| crystal | symmetry | system | theory | remark | result | observed |
|---|---|---|---|---|---|---|
| La2FeAlO6 | P4/mmm | - | SevenNet-l3i5 (machine-learned potential) | - | lowest zone-centre optic mode frequency (negative when imaginary) -149.5 1/cm | - |
| BaSiO3 | Amm2 | - | rigid-ion Morse (force field) | - | K0 92 GPa | - |
| ThCr2Si2-type LaPd2As2 | - | - | DFT (r2SCAN) | - | V/N 19.6 Å3/atom | - |
| CdBeSSe | P3m1 | - | PBE+D3(BJ) | - | lowest zone-centre optic mode frequency (negative when imaginary) 68.16 1/cm | - |
| triclinic cadmium vanadium bismuth oxide CdVBiO6 | P-1, No. 2 | - | PBEsol0 | - | calculated energy band gap 2.88 eV | - |
| monoclinic As1 Ga1 In1 P1 | Cm, No. 8 | -2.25% biaxial strain parallel to (001) | PET-MAD-S 1.6 (machine-learned potential) | - | V/N 23.5 Å3/atom | - |
| monoclinic lithium chromium oxide Li2Cr3O7 | P21/m, No. 11 | - | DFT (r2SCAN) | - | largest on-site spin moment 2.190 μB | - |
| tetragonal intermetallic FePtNi6 | P4/mmm, No. 123 | +1% biaxial strain parallel to (110) | DFT-PBEsol | - | density of states N(E) averaged over approximately EF ± 0.2 eV 1.260 states/eV per atom; spin polarization around the Fermi energy -62.96 %; largest on-site spin moment 2.827 μB; elastic strain energy 2.901 meV per atom; mean biaxial stress (tension positive) 4.302 GPa | - |
| tetragonal intermetallic MnFeCo6 | P4/mmm, No. 123 | uniaxial strain ε = -0.8% along [110] | MEAM (force field) | - | V/N 11.2 Å3/atom | - |
| orthorhombic ordered W0.5Mo0.5N | Imm2, No. 44 | uniaxial strain ε = -1.2% along [010] | DFT-PBE | - | longest N bond length in the first coordination shell 2.239 Å; mean lateral strain ε_lat 0.367 % | - |
| rhombohedral magnesium mercury zinc sulfide MgHgZn4S6 | R3m, No. 160 | - | DFT (LDA) | - | mass density 4.669 g/cm³; average nearest-neighbor distance ⟨dNN⟩ 2.322 Å; a-axis lattice constant 3.830 Å; c 57.02 Å; average nearest-neighbor distance at the 4-coordinate Hg site 2.483 Å | - |
| MnCoPd3Fe3 | Pmm2 | - | DFT-PBE | - | V/N 13.6 Å3/atom | - |
| LaSc2RuO6 | R3 | +4.5% shear strain between [0001] and [1-100] | DFT (r2SCAN) | - | net spin moment 0.10 Bohr magnetons per atom | - |
| orthorhombic ordered MoS1.5Te0.5 | Imm2, No. 44 | uniaxial strain ε = +0.8% along [100] | PBE+D3(BJ) | - | V/N 19.3 Å3/atom | - |
| ilmenite CdTiO3 | R-3, No. 148 | +1% biaxial strain parallel to (0001) | DFT (LDA) | - | elastic strain energy 2.558 meV per atom; mean biaxial stress (tension positive) 3.553 GPa | - |
| rhombohedral gallium nitride GaN | R-3m, No. 166 | - | DFT-PBE | - | calculated lowest direct bandgap 1.187 eV | GaN (wurtzite, P63mc): band gap 3.42 eV (300 K) |
| cubic manganese gallium nitride Mn3GaN | Pm-3m, No. 221 | FM spin arrangement | DFT (r2SCAN) | - | net spin moment 1.55 Bohr magnetons per atom | - |
| ReO3-type AlF3 | - | under uniaxial strain of +3% in the [001] direction, other dimensions fixed | SCAN | - | calculated lowest direct bandgap 9.045 eV | unstrained AlF3 (R-3c): band gap 11.0 eV (approximate value) |
| tetragonal potassium palladium chloride K2PdCl4 | P4/mmm, No. 123 | +1.5% biaxial strain parallel to (001) | DFT (r2SCAN) | - | elastic strain energy 0.959 meV per atom; mean biaxial stress (tension positive) 0.468 GPa | - |
| trigonal ordered Cd0.25Zn0.75S | P3m1, No. 156 | +1.5% equibiaxial strain in (10-10), other strain components zero | DFT-PBE | without LO-TO splitting | highest optical phonon frequency at Γ 311 1/cm | - |
| monoclinic C1 Si3 | P21/m, No. 11 | in the Ge3C lattice | DFT-PBE | - | density of states N(E) averaged over approximately EF ± 0.2 eV 0.181 states/eV per atom | - |
| B2 IrAl | - | - | revPBE | - | ν_VRH 0.324; longitudinal sound velocity vl (polycrystalline) 5.145 km s⁻¹; polycrystalline transverse sound velocity 2.625 km s⁻¹; Debye temperature from elastic constants 364.6 K | - |
| tetragonal tungsten arsenide WAs2 | I4/mmm, No. 139 | in the WSi2 lattice | LDA (VWN) | - | calculated energy band gap 0.00 eV | - |
| SrPd2AsSb | I4mm | - | PET-MAD-S 1.6 (machine-learned potential) | - | formation energy -0.82 eV/atom | - |
| LiCrSi2O6 pyroxene | C2/c, No. 15 | ISPIN = 1 | DFT (r2SCAN) | - | a-axis lattice constant 9.713 Å; lattice constant b 8.402 Å; c 5.112 Å; mass density 3.564 g/cm³; average nearest-neighbor distance ⟨dNN⟩ 1.687 Å | - |
| trigonal Nb1 S2 Se2 Sn1 | P3m1, No. 156 | - | rev-vdW-DF2 | doubtful: it includes the strain energy of another functional's geometry | formation energy -0.56 eV/atom | - |
| monoclinic Ca1 Cd1 O6 Si2 | C2/c, No. 15 | in the CaZnSi2O6 lattice | DFT (LDA) | - | average nearest-neighbor distance ⟨dNN⟩ 1.711 Å; average nearest-neighbor distance at the 6-coordinate Cd site 2.164 Å | - |
| ordered AlSe0.5S0.5 | - | ultrathin sheet | r2SCAN+D3(BJ) | doubtful | electron effective mass m* 0.56 m_0 | - |
| Se2 Te2 V1 Zr1 | - | ultrathin sheet | MACE-MPA-0 (machine-learned potential) | - | formation energy -0.80 eV/atom | - |
| RbCs3BrICl2 | P4/mmm | - | DFT-PBEsol | - | a-axis lattice constant 7.183 Å; c 7.058 Å; mass density 3.475 g/cm³; average nearest-neighbor distance ⟨dNN⟩ 3.529 Å | - |
| orthorhombic ordered Hf0.5Ti0.5Si | Cmmm, No. 65 | P = 10 GPa | DFT (r2SCAN) | doubtful | ⟨vF⟩ 4.678 10⁵ m/s | - |
| HfTiSe10 | - | sheet | DFT-PBE | - | workfunction 4.70 eV | - |